Computed values

Formula & Space group & System & Method & Remark & Surface energy γ [J m-2] \\
\hline
gamma′-vanadium pentoxide & Pnma & (001) slab & r²SCAN & - & 0.33 \\
Fe3 Ge1 & I4/mmm & (112) slab & r2SCAN+rVV10 & - & 1.92 \\
Be1 C2 Ca1 O6 & C222$_{1}$ & (112) slab & r²SCAN & - & 0.54 \\
wurtzite manganese(II) oxide & - & (11$\bar{2}$0) slab & r²SCAN & - & 1.09 \\
Ag1 N1 S1 Zr1 & Pmn2$_{1}$ & (010) slab & r²SCAN & - & 0.35 \\
MgCu2-type ScNi$_{2}$ & - & (311) slab, spin-paired calculation & r²SCAN & - & 2.06 \\
As1 Cl1 Te1 & P3c1 & (11$\bar{2}$0) slab & r2SCAN+rVV10 & perhaps lowered by a distortion & 0.44 \\
full-Heusler Co$_{2}$FeGa & - & (331) slab & r²SCAN & - & 2.45 \\
Cr1 Fe4 Mn3 Ti3 Zr1 & R3m & (11$\bar{2}$0) slab & r²SCAN & - & 2.28 \\
Cs2KAs & F-43m & (100) surface & r²SCAN & - & 0.21 \\
NbV4CrAu2 & P-4m2 & (102) surface & r²SCAN & - & 2.18 \\
B1 Co1 Mn1 & Pmma & (201) slab & r²SCAN & - & 2.73 \\
Cr1 Sb1 Tb6 Te1 & P$\bar{6}$ & (10$\bar{1}$0) slab & r²SCAN & - & 0.83 \\
beta-tantalum oxynitride & - & (111) slab & r²SCAN & - & 1.57 \\
MoSi2-type OsAl$_{2}$ & - & (001) slab & r²SCAN & - & 2.13 \\
Cd1 Sb2 Sn1 & P2$_{1}$/c & (12$\bar{1}$) slab & r2SCAN+rVV10 & - & 0.36 \\